Computed values

We ran r2SCAN on an interstitial Sr atom in organosilicate glass (SiCOH) with 25% CH2 bridges (defect charge +2, energetically preferred site of each cell, arithmetic mean over cells) (remark: this method missed its lab check; the glass is a bond-switching model) and found that its NN distance around Sr is 2.53 Å.